formula  space group  system  theory  result
Zr₄RuAlC₂  P-6m2  external pressure of 4 GPa  PBEsol+DMFT  highest long-lived on-site d-electron moment in the paramagnetic (PM) phase 0.163 Bohr magnetons; maximum equal-time d-shell moment 1.490 Bohr magnetons; quasiparticle mass enhancement 1.075
ordered Hf₀.₅Zr₀.₅VSe₄  P2/m  external pressure of 3 GPa  PBEsol+DMFT  highest long-lived on-site d-electron moment in the paramagnetic (PM) phase 0.903 Bohr magnetons; maximum equal-time d-shell moment 1.992 Bohr magnetons; quasiparticle mass enhancement 1.808
Rh₅Ag₃  Pmm2  -  PBEsol+DMFT  highest long-lived on-site d-electron moment in the paramagnetic (PM) phase 0.254 Bohr magnetons; maximum equal-time d-shell moment 1.317 Bohr magnetons; quasiparticle mass enhancement 1.328
Nb₂AlC MAX phase  P6₃/mmc  -  PBEsol+DMFT  highest long-lived on-site d-electron moment in the paramagnetic (PM) phase 0.060 Bohr magnetons; maximum equal-time d-shell moment 1.696 Bohr magnetons; quasiparticle mass enhancement 1.081
Y₂Cr₂C₃  C2/m  (001)-plane biaxial strain: -1%  PBEsol+DMFT  highest long-lived on-site d-electron moment in the paramagnetic (PM) phase 0.231 Bohr magnetons; maximum equal-time d-shell moment 1.868 Bohr magnetons; quasiparticle mass enhancement 1.180
Fe₂MnPd  Fm-3m  external pressure of 10 GPa  PBEsol+DMFT  highest long-lived on-site d-electron moment in the paramagnetic (PM) phase 2.609 Bohr magnetons; maximum equal-time d-shell moment 3.087 Bohr magnetons
ordered Ta₀.₅Nb₀.₅P  Pc  -  PBEsol+DMFT  highest long-lived on-site d-electron moment in the paramagnetic (PM) phase 0.072 Bohr magnetons; maximum equal-time d-shell moment 1.713 Bohr magnetons; quasiparticle mass enhancement 1.042
MnNi5Ga4  P4/mmm  -  PBEsol+DMFT  highest long-lived on-site d-electron moment in the paramagnetic (PM) phase 3.617 Bohr magnetons; maximum equal-time d-shell moment 3.755 Bohr magnetons